HSE06 with spin–orbit coupling gives AgMnO4 (silver permanganate) (P2_1/c) an intrinsic conductivity normalised by the relaxation time τ at 900 K of 0.0020 ×10¹⁸ per Ω m s.

HSE06 with spin–orbit coupling gives HfSe2 (hafnium diselenide) (R-3m) an intrinsic conductivity normalised by the relaxation time τ at 600 K of 0.0025 ×10¹⁸ per Ω m s and an intrinsic conductivity normalised by the relaxation time τ at 900 K of 0.069 ×10¹⁸ per Ω m s.

r2SCAN with spin–orbit coupling predicts that the strontium calcium bismuth sulfide Sr2Ca2Bi2S (I4/mmm) (remark: The undoped crystal's own electrons and holes change the coefficient by 10 μV/K or more up to 10¹⁸ per cm³ at 900 K, and the second set's often at heavier doping and lower temperature too. Those values hang on the gap, and on giving electrons and holes the same relaxation time. r2SCAN usually makes a gap too narrow) has an intrinsic σ/τ along the a axis at 300 K of 2.6e-06 ×10¹⁸ per Ω m s, an intrinsic σ/τ along the a axis at 600 K of 0.0048 ×10¹⁸ per Ω m s, an intrinsic σ/τ along the a axis at 900 K of 0.081 ×10¹⁸ per Ω m s, an intrinsic c-axis conductivity per unit relaxation time (σ_c/τ) at T = 300 K of 2.8e-06 ×10¹⁸ per Ω m s, an intrinsic c-axis conductivity per unit relaxation time (σ_c/τ) at T = 600 K of 0.0038 ×10¹⁸ per Ω m s and an intrinsic c-axis conductivity per unit relaxation time (σ_c/τ) at T = 900 K of 0.053 ×10¹⁸ per Ω m s.

r2SCAN with spin–orbit coupling gives the mercury cadmium oxide HgCd2O3 (Imm2) (remark: The undoped crystal's own electrons and holes change the coefficient by 10 μV/K or more up to 10²⁰ per cm³ at 300 K, up to 10²⁰ at 600 K and up to 10²¹ at 900 K, and the second set's often at heavier doping and lower temperature too. Those values, of which some even have their sign reversed, hang on the gap, and on giving electrons and holes the same relaxation time. r2SCAN usually makes a gap too narrow. HSE06 gives these bands a gap of 0.29 eV) an intrinsic conductivity normalised by the relaxation time τ at 300 K of 0.88 ×10¹⁸ per Ω m s, an intrinsic conductivity normalised by the relaxation time τ at 600 K of 3.5 ×10¹⁸ per Ω m s and an intrinsic conductivity normalised by the relaxation time τ at 900 K of 6.7 ×10¹⁸ per Ω m s.

r2SCAN with spin–orbit coupling predicts that Cu2HgSnSe2S2 (Fmm2) (remark: The undoped crystal's own electrons and holes change the coefficient by 10 μV/K or more up to 10¹⁹ per cm³ at 300 K, up to 10²⁰ at 600 K and up to 10²⁰ at 900 K, and the second set's often at heavier doping and lower temperature too. Those values, of which some even have their sign reversed, hang on the gap, and on giving electrons and holes the same relaxation time. r2SCAN usually makes a gap too narrow. HSE06 gives these bands a gap of 0.54 eV) has an intrinsic σ/τ along the a axis at 300 K of 0.35 ×10¹⁸ per Ω m s, an intrinsic σ/τ along the a axis at 600 K of 1.6 ×10¹⁸ per Ω m s, an intrinsic σ/τ along the a axis at 900 K of 3.6 ×10¹⁸ per Ω m s, a conductivity-to-relaxation-time ratio (undoped, b direction, 300 K) of 0.36 ×10¹⁸ per Ω m s, a conductivity-to-relaxation-time ratio (undoped, b direction, 600 K) of 1.5 ×10¹⁸ per Ω m s and a conductivity-to-relaxation-time ratio (undoped, b direction, 900 K) of 3.4 ×10¹⁸ per Ω m s.

HSE06 with spin–orbit coupling gives the yttrium tungsten boride Y3WB7 (Cmcm) an intrinsic σ/τ along the a axis at 300 K of 52 ×10¹⁸ per Ω m s, an intrinsic σ/τ along the a axis at 600 K of 69 ×10¹⁸ per Ω m s, an intrinsic σ/τ along the a axis at 900 K of 88 ×10¹⁸ per Ω m s, a conductivity-to-relaxation-time ratio (undoped, b direction, 300 K) of 36 ×10¹⁸ per Ω m s, a conductivity-to-relaxation-time ratio (undoped, b direction, 600 K) of 41 ×10¹⁸ per Ω m s and a conductivity-to-relaxation-time ratio (undoped, b direction, 900 K) of 47 ×10¹⁸ per Ω m s.

HSE06 with spin–orbit coupling gives ScAl2CON (R-3m) an intrinsic conductivity normalised by the relaxation time τ at 600 K of 0.00035 ×10¹⁸ per Ω m s and an intrinsic conductivity normalised by the relaxation time τ at 900 K of 0.018 ×10¹⁸ per Ω m s.

HSE06 with spin–orbit coupling gives chalcopyrite copper indium telluride an intrinsic conductivity normalised by the relaxation time τ at 600 K of 0.0011 ×10¹⁸ per Ω m s and an intrinsic conductivity normalised by the relaxation time τ at 900 K of 0.026 ×10¹⁸ per Ω m s.